Simulation summary

1. TiVO4 (C2/m): HSE06 calculated band gap 2.7 eV
2. C7H15NO4 (P21): HSE06 calculated band gap 7.2 eV
3. SrSbS3 (C2/m): HSE06 calculated band gap 0.9 eV
4. SrMgSi2O6 (C2/c): r2SCAN calculated band gap 5.1 eV
5. Ni5GeS2 (I4/mmm): HSE06 calculated band gap 0.0 eV
6. AuRhF5 (C2/c): HSE06 calculated band gap 2.0 eV
7. Ca2AmSbO6 (Pc): HSE06 calculated band gap 3.3 eV
8. SrCo2SbF8 (P-1): HSE06 calculated band gap 0.0 eV
9. Au2TcBr6 (C2/c): r2SCAN+rVV10 calculated band gap 0.8 eV
10. CsCeTa2O7 (P4/mmm): HSE06 calculated band gap 2.8 eV
11. CsNbSBr4 (C2): HSE06 calculated band gap 2.7 eV
12. Li3P11 (Cm): HSE06 calculated band gap 1.8 eV
13. La2Ni4Sb3P (P-4m2): HSE06 calculated band gap 0.0 eV
14. LaInWO6 (P-31c): HSE06 calculated band gap 4.2 eV
15. SrMn(PO4)2 (P-3): HSE06 calculated band gap 3.5 eV
16. TbCu(SO4)(OH)3 (Pnma): HSE06 (remark: 4f levels left out) calculated band gap 4.2 eV
17. Ti3Co5 (Cmmm): r2SCAN calculated band gap 0.0 eV
18. Mg2ZnCrN4 (I-42m): HSE06 calculated band gap 1.9 eV
19. Ba3Au3O (C2/m): HSE06 calculated band gap 0.0 eV
20. CsV3O(PO4)(P2O7)2 (Cm): HSE06 calculated band gap 2.4 eV
21. C6H18N8O6S2 (P-1): HSE06 calculated band gap 4.2 eV
22. TlCuMnTe2 (I-4m2): r2SCAN+rVV10 calculated band gap 0.6 eV
23. AgNb14O36 (Immm): HSE06 calculated band gap 0.5 eV
24. Fr2KTlCl6 (Fm-3m): HSE06 calculated band gap 3.7 eV